Simulation summary

Crystal & Symmetry & Case & Theory & Highest PBEsol+U+V on-site magnetic moment [μB] \\
\hline
tetragonal Cs$_{2}$CoMn$_{2}$S$_{4}$ & I-42d & element: Mn & PBEsol+U+V (U and V by linear response) & 4.31 \\
rhombohedral Al$_{3}$CrO$_{6}$ & R3 & element: Cr & PBEsol+U+V (U and V by linear response) & 2.47 \\
double perovskite LiBa$_{2}$OsO$_{6}$ & - & element: Os & PBEsol+U+V (U and V by linear response) & 0.43 \\
triclinic LiV$_{4}$O$_{5}$ & P-1 & element: V & PBEsol+U+V (U and V by linear response) & 2.20 \\
CoFeSiO4 & Imma & element: Fe & PBEsol+U+V (U and V by linear response) & 3.47 \\
tetragonal CuHgO$_{2}$ & I4$_{1}$/a & element: Cu & PBEsol+U+V (U and V by linear response) & 0.68 \\
LiCoVO4 & Imma & element: Co & PBEsol+U+V (U and V by linear response) & 2.61 \\
orthorhombic LiMnCrO$_{4}$ & Imma & element: Mn & PBEsol+U+V (U and V by linear response) & 2.84 \\